First-principles data

HSE06 on r2SCAN geometries run on low-density a-InGaZnO4 (ρ = 5.53 g/cm³), O atom (bonded to 2 In and 1 Ga; 2.15 Å from the defect) at interstitial H (charge -1; as a hydroxyl; nearest metals In at 2.5 Å, Ga at 2.5 Å, Ga at 2.6 Å, Zn at 2.6 Å and In at 3.1 Å) (remark: such values missed their lab check; a learned potential made the glass; metals trap two of the electrons, and in HSE06 such forms are almost never as stable as charge +1; includes a lasting rearrangement of the glass) finished: NQCC C_Q for ¹⁷O = 5.61 MHz